We ran hybrid DFT (HSE06) on the Al–vacancy complex (Al_Hf–V_O) in o-hafnium(IV) oxide (Pca21) (charge +2, spin 1/2, on the O site with 4 Hf at a mean 2.18 Å, about C1 symmetry, nucleus: O with 1 Al at 1.93 Å and 2 Hf at 2.32 to 2.50 Å, with the most spin) (remark: the electron may be partly the host's own) and found that its isotropic ¹⁷O HFCC is -47.8 MHz, its axial component of the ¹⁷O hyperfine tensor, (A∥ − A_iso)/2 is -115 MHz, its e²qQ/h for ¹⁷O is -12.3 MHz, its asymmetry parameter of the electric-field-gradient (EFG) tensor is 0.32, its N↑ − N↓ in the atom's Voronoi cell is 0.753 electrons and its s-orbital spin population in the atom's PAW sphere is 0.012 electrons.
We ran DD-PBE0 on HSE06 geometries on Be on Ga's site next to C on O's site in beta-Ga2O3 (C2/m) (charge 0, spin 1/2, on the Ga site with 4 O at a mean 1.84 Å and the O site with 3 Ga at a mean 1.87 Å, about C1 symmetry, nucleus: O with 1 C at 1.47 Å and 3 Ga at 1.99 to 2.23 Å, 1.47 Å from the atom with the most spin) (remark: this charge is never the stable one) and found that its isotropic ¹⁷O HFCC is -7.60 MHz, its axial component of the ¹⁷O hyperfine tensor, (A∥ − A_iso)/2 is -9.09 MHz, its e²qQ/h for ¹⁷O is -6.64 MHz and its N↑ − N↓ in the atom's Voronoi cell is 0.050 electrons.
When the Hf–Cu complex (Hf_Si–Cu_i) in low quartz (silicon(IV) oxide) (charge +2, spin 1/2, about C1 symmetry, nucleus: O with 2 Si at 1.65 to 1.66 Å and 1 Cu at 2.24 Å, 2.24 Å from the atom with the most spin) is calculated with DD-PBE0 on HSE06 geometries, the isotropic ¹⁷O HFCC is -17.5 MHz, the axial component of the ¹⁷O hyperfine tensor, (A∥ − A_iso)/2 is -4.56 MHz and the N↑ − N↓ in the atom's Voronoi cell is 0.020 electrons.
When Ga on Al's site next to Ge on Al's site in alpha-Al2O3 (R-3c) (charge 0, spin 1/2, about C3 symmetry, nucleus: O with 4 Al at 1.84 to 1.99 Å, 4.19 Å from the atom with the most spin, mean of 3 alike) is calculated with r2SCAN on HSE06 geometries (remark: this charge is never the stable one; in a test radical the isotropic part was over 25% off the all-electron value), the isotropic ¹⁷O HFCC is -6.46 MHz and the axial component of the ¹⁷O hyperfine tensor, (A∥ − A_iso)/2 is -0.87 MHz.
When W on In's site next to a vacancy of In in bixbyite In2O3 (Ia-3) (charge +1, spin 1/2, on the In site with 6 O at a mean 2.18 Å and the In site with 6 O at a mean 2.19 Å, about C1 symmetry, nucleus: O with 3 In at 2.16 to 2.30 Å, with the most spin) is calculated with PBEsol on HSE06 geometries (remark: this charge is never the stable one), the isotropic ¹⁷O HFCC is -20.7 MHz, the axial component of the ¹⁷O hyperfine tensor, (A∥ − A_iso)/2 is -89.7 MHz, the e²qQ/h for ¹⁷O is -8.44 MHz and the N↑ − N↓ in the atom's Voronoi cell is 0.625 electrons.
When the Al–Sr complex (Al_La–Sr_La) in hexagonal lanthanum sesquioxide (charge 0, spin 1/2, about C1 symmetry, nucleus: O with 5 La at 2.63 to 2.79 Å and 3 O at 2.74 to 2.98 Å, with the most spin) is calculated with DD-PBE0 on HSE06 geometries (remark: a lower, rearranged state exists), the isotropic ¹⁷O HFCC is -44.2 MHz, the axial component of the ¹⁷O hyperfine tensor, (A∥ − A_iso)/2 is -119 MHz, the e²qQ/h for ¹⁷O is -14.6 MHz and the N↑ − N↓ in the atom's Voronoi cell is 0.820 electrons.
When Ga on Mg's site in MgO (Fm-3m) (charge 0, spin 1/2, about Oh symmetry, nucleus: O with 5 Mg at 2.06 to 2.11 Å and 1 Ga at 2.19 Å, 2.19 Å from the atom with the most spin, mean of 6 alike) is calculated with r2SCAN on HSE06 geometries (remark: this charge is never the stable one; in a test radical the isotropic part was over 25% off the all-electron value), the isotropic ¹⁷O HFCC is -123 MHz and the axial component of the ¹⁷O hyperfine tensor, (A∥ − A_iso)/2 is -10.4 MHz.
We ran r2SCAN on HSE06 geometries on the Al–O complex (Al_Si–O_N) in sinoite (disilicon dinitride oxide) (charge -1, spin 1/2, about C1 symmetry, nucleus: O with 2 Si at 1.62 to 1.63 Å, 3.54 Å from the atom with the most spin) (remark: this charge is never the stable one; in a test radical the isotropic part was over 25% off the all-electron value) and found that its isotropic ¹⁷O HFCC is -9.23 MHz and its axial component of the ¹⁷O hyperfine tensor, (A∥ − A_iso)/2 is -1.58 MHz.
We ran PBEsol on HSE06 geometries on the F–H complex (F_O–H_i) in zircon (ZrSiO4) (charge +1, spin 1/2, about C1 symmetry, nucleus: O with 1 Si at 1.61 Å and 2 Zr at 2.21 to 2.23 Å, 2.21 Å from the atom with the most spin) (remark: this charge is never the stable one) and found that its isotropic ¹⁷O HFCC is 3.75 MHz, its axial component of the ¹⁷O hyperfine tensor, (A∥ − A_iso)/2 is -0.77 MHz and its N↑ − N↓ in the atom's Voronoi cell is 0.025 electrons.
When the O–H complex (O_N–H_i) in c-boron nitride (charge +1, spin 1/2, about C3v symmetry, nucleus: O with 1 H at 1.14 Å and 3 B at 1.58 Å, part of the defect, 1.14 Å from the atom with the most spin) is calculated with hybrid DFT (HSE06) (remark: this charge is never the stable one), the isotropic ¹⁷O HFCC is -181 MHz, the axial component of the ¹⁷O hyperfine tensor, (A∥ − A_iso)/2 is -42.7 MHz, the e²qQ/h for ¹⁷O is 2.36 MHz, the asymmetry parameter of the electric-field-gradient (EFG) tensor is 0.00, the N↑ − N↓ in the atom's Voronoi cell is 0.229 electrons and the s-orbital spin population in the atom's PAW sphere is 0.020 electrons.
When the Ca–H complex (Ca_Y–H_i) in cubic yttrium sesquioxide (charge -1, spin 1/2, on the Y site with 6 O at a mean 2.28 Å, about C1 symmetry, nucleus: O with 4 Y at 2.26 to 2.31 Å and 1 H at 2.51 Å, 2.51 Å from the atom with the most spin) is calculated with r2SCAN on HSE06 geometries (remark: this charge is never the stable one; in a test radical the isotropic part was over 25% off the all-electron value), the isotropic ¹⁷O HFCC is -17.4 MHz and the axial component of the ¹⁷O hyperfine tensor, (A∥ − A_iso)/2 is -9.27 MHz.
When the Hf–Ti complex (Hf_Zr–Ti_Zr) in monoclinic zirconium(IV) oxide (charge -1, spin 1/2, about C1 symmetry, nucleus: O with 3 Zr at 2.14 to 2.25 Å and 1 Ti at 2.20 Å, 2.2 Å from the atom with the most spin) is calculated with DD-PBE0 on HSE06 geometries, the isotropic ¹⁷O HFCC is 2.20 MHz, the axial component of the ¹⁷O hyperfine tensor, (A∥ − A_iso)/2 is -1.44 MHz, the e²qQ/h for ¹⁷O is -0.57 MHz and the N↑ − N↓ in the atom's Voronoi cell is 0.010 electrons.
We ran hybrid DFT (HSE06) on a Hg-on-Ge substitution in rutile germanium(IV) oxide (charge +1, spin 1/2, about D2h symmetry, nucleus: O with 3 Ge at 1.86 to 1.89 Å, 4.38 Å from the atom with the most spin, mean of 2 alike) and found that its isotropic ¹⁷O HFCC is -12.5 MHz, its axial component of the ¹⁷O hyperfine tensor, (A∥ − A_iso)/2 is -7.23 MHz, its e²qQ/h for ¹⁷O is 8.14 MHz, its asymmetry parameter of the electric-field-gradient (EFG) tensor is 0.12, its N↑ − N↓ in the atom's Voronoi cell is 0.039 electrons and its s-orbital spin population in the atom's PAW sphere is 0.002 electrons.
We ran r2SCAN on HSE06 geometries on the Mg–W complex (Mg_Hf–W_Hf) in hafnium zirconate (Pc) (polar orthorhombic phase, Hf and Zr in alternate (001) planes, charge -1, spin 1/2, about C1 symmetry, nucleus: O with 1 W at 1.92 Å and 2 Zr at 2.11 to 2.19 Å, 1.92 Å from the atom with the most spin) (remark: in a test radical the isotropic part was over 25% off the all-electron value) and found that its isotropic ¹⁷O HFCC is 0.17 MHz and its axial component of the ¹⁷O hyperfine tensor, (A∥ − A_iso)/2 is -4.08 MHz.
When La on Hf's site next to Y on Hf's site in HfSiO4 (I41/amd) (charge 0, spin 1, about C1 symmetry, nucleus: O with 1 Si at 1.65 Å and 1 Hf at 2.09 Å, with the most spin) is calculated with PBEsol on HSE06 geometries (remark: the defect's images may have set the spin's place), the isotropic ¹⁷O HFCC is -15.2 MHz, the axial component of the ¹⁷O hyperfine tensor, (A∥ − A_iso)/2 is -33.8 MHz, the e²qQ/h for ¹⁷O is -6.10 MHz and the N↑ − N↓ in the atom's Voronoi cell is 0.424 electrons.
We ran hybrid DFT (HSE06) on the Mg–Sn complex (Mg_Zn–Sn_Zn) in zinc monoxide (charge +1, spin 1/2, about Cs symmetry, nucleus: O with 1 Sn at 2.03 Å and 3 Zn at 2.04 Å, 2.03 Å from the atom with the most spin) (remark: probably depends on the cell's size) and found that its isotropic ¹⁷O HFCC is -151 MHz, its axial component of the ¹⁷O hyperfine tensor, (A∥ − A_iso)/2 is -10.4 MHz, its e²qQ/h for ¹⁷O is -2.58 MHz, its asymmetry parameter of the electric-field-gradient (EFG) tensor is 0.02, its N↑ − N↓ in the atom's Voronoi cell is 0.084 electrons and its s-orbital spin population in the atom's PAW sphere is 0.016 electrons.
We ran hybrid DFT (HSE06) on Al on Sn's site next to Ga on Sn's site in rutile SnO2 (P42/mnm) (charge -1, spin 1/2, about Cs symmetry, nucleus: O with 1 Al at 2.09 Å, 1 Sn at 2.19 Å and 1 Ga at 2.23 Å, with the most spin) and found that its isotropic ¹⁷O HFCC is -52.6 MHz, its axial component of the ¹⁷O hyperfine tensor, (A∥ − A_iso)/2 is -133 MHz, its e²qQ/h for ¹⁷O is -13.8 MHz, its asymmetry parameter of the electric-field-gradient (EFG) tensor is 0.18, its N↑ − N↓ in the atom's Voronoi cell is 0.917 electrons and its s-orbital spin population in the atom's PAW sphere is 0.013 electrons.
When the Mg–vacancy complex (Mg_Ti–V_O) in rutile (titanium(IV) oxide) (charge +1, spin 1/2, about C1 symmetry, nucleus: O with 3 Ti at 1.93 to 2.14 Å, 2.58 Å from the atom with the most spin) is calculated with hybrid DFT (HSE06) (remark: this charge is never the stable one), the isotropic ¹⁷O HFCC is -11.9 MHz, the axial component of the ¹⁷O hyperfine tensor, (A∥ − A_iso)/2 is -10.0 MHz, the e²qQ/h for ¹⁷O is -1.86 MHz, the asymmetry parameter of the electric-field-gradient (EFG) tensor is 0.81, the N↑ − N↓ in the atom's Voronoi cell is 0.057 electrons and the s-orbital spin population in the atom's PAW sphere is 0.002 electrons.
We ran hybrid DFT (HSE06) on a Ru-on-Ti substitution in antiferrodistortive strontium titanium trioxide (charge -1, spin 1/2, about C4h symmetry, nucleus: O with 1 Ti at 1.84 Å, 1 Ru at 2.03 Å and 4 Sr at 2.75 to 2.78 Å, 2.03 Å from the atom with the most spin, mean of 2 alike) (remark: some of the distortion may be the host's own) and found that its isotropic ¹⁷O HFCC is 0.68 MHz, its axial component of the ¹⁷O hyperfine tensor, (A∥ − A_iso)/2 is 0.62 MHz, its e²qQ/h for ¹⁷O is -2.76 MHz, its asymmetry parameter of the electric-field-gradient (EFG) tensor is 0.00, its N↑ − N↓ in the atom's Voronoi cell is -0.002 electrons and its N_p↑ − N_p↓ in the atom's PAW sphere is -0.002 electrons.
When the Be–O complex (Be_Si–O_i) in 4H-carborundum (P63mc) (4H polytype, charge -1, spin 1/2, on the quasi-cubic site of Si, about Cs symmetry, nucleus: O with 1 C at 1.36 Å, 1 Si at 1.67 Å and 1 Be at 1.78 Å, part of the defect, 1.36 Å from the atom with the most spin) is calculated with DD-PBE0 on HSE06 geometries, the isotropic ¹⁷O HFCC is -12.2 MHz, the axial component of the ¹⁷O hyperfine tensor, (A∥ − A_iso)/2 is -16.5 MHz, the e²qQ/h for ¹⁷O is 8.28 MHz and the N↑ − N↓ in the atom's Voronoi cell is 0.085 electrons.